DFT results

* HgGeO3 (space group R-3): HSE06+D3 net moment 0.00 μB per atom